PBE0-D3(BJ)//ωB97X-D3(BJ) gives the NCO⁻ + MoF$_{5}$ fragmentation channel in DEA to gaseous MoF$_{5}$(NCO) (remark: not checked against measurements) an E$_{th}$ (thermochemical, 0 K) of -0.95 eV.
ωB97M-V//ωB97X-D3(BJ) gives the gas-phase ion-pair formation e⁻ + HfCl4(thf) → HfCl4⁻ + THF⁺ + e⁻ (thf: tetrahydrofuran) (remark: not checked against measurements) an E$_{th}$ (thermochemical, 0 K) of 9.05 eV.